RPBE//r2SCAN+rVV10 gives the reaction Si2H6(g) + Cl* → SiH3* + SiH3Cl(g) (exchange with a surface group; the two bonds swap partners) at a surface Si atom that is rebonded to a step on Si(001)-(2×1):Cl with rebonded SB steps (A = 4.73 nm² per surface cell) (remark: not checked against measurements; includes a rearrangement after desorption; other bonds change too; the product isn't quite the equation's) a desorption energy E_des (gaseous product) of -2.67 eV.

collision-limit rate theory on ωB97M-V//ωB97X-D3(BJ) predicts that the ligand redistribution MoBr4(g) + Al(CH3)2Cl(g) → MoBr3Cl(g) + Al(CH3)2Br(g) (remark: not checked against measurements; no saddle was found, and the real rate may be far lower) has a log10 of an upper limit on the reaction probability per collision at 100 °C in the high-pressure limit of -0.5, a log10 of an upper limit on the reaction probability per collision at 200 °C in the high-pressure limit of -0.3, a log10 of an upper limit on the reaction probability per collision at 300 °C in the high-pressure limit of -0.3 and a log10 of an upper limit on the reaction probability per collision at 400 °C in the high-pressure limit of -0.2.

scalar-relativistic LDA gives an isolated neutral He–Ba atom pair (state: lowest found, energy reference: free atoms) (remark: not checked against measurements) a V(r = 3.75 Å) of 0.026 eV and a V(r = 4 Å) of 0.011 eV.

r2SCAN meta-GGA gives an O atom (bonded to 1 In and 3 Zn; 2.50 Å from the defect) at interstitial H (charge -1; as H on metal; nearest metals Zn at 1.6 Å, Zn at 1.7 Å, Zn at 2.6 Å, Zn at 2.6 Å and Zn at 2.8 Å) in a-InZnO (In:Zn = 1:3) (remark: not checked against measurements; a learned potential made the glass; usually not the lowest form at this charge; includes a lasting rearrangement of the glass; without the cell's charged background, about 0.2 eV higher per unit of positive charge; with the core hole its sign may differ) an O 1s BE shift (initial state only) vs. mean O BE of the defect-free film of 0.11 eV and an initial-state O 1s core-level binding energy shift relative to the same atom in the defect-free structure of -0.12 eV.

r2SCAN meta-GGA gives the Σ5 (310)[001] symmetric tilt grain boundary in C11b WSi2 a radius of the largest sphere that contains no nucleus of 2.00 Å.

r2SCAN+rVV10 gives MeSH adsorbed on bare TiN(100) (non-dissociative adsorption, θ = 0.86 nm⁻²) (remark: this method missed its lab check) a ΔE_ads (negative means binding) of -0.80 eV.

ωB97X-D3(BJ) gives gaseous Ge(OH)⁻ (triplet, anion of: hydroxogermanium) a Hirshfeld charge of the germanium atom of -0.65 e, a Hirshfeld charge on the OH ligand of -0.35 e, a net Hirshfeld spin population at the Ge site of 1.85 and a sum of Hirshfeld spin populations on O and H of the hydroxo ligand of 0.14.

r2SCAN+rVV10 gives isolated In atom on substrate-free 1H-MoTe2 single layer with a through-thickness Te divacancy, one Te atom missing from each face at the same lateral site (remark: not checked against measurements; the top is a crossing of two electronic states; assumes that the spin changes freely; leaving the opening costs more) a through-sheet diffusion barrier from where the atom lands of 1.07 eV and a trans-sheet penetration energy barrier measured from the deepest adsorption or binding site of 1.16 eV.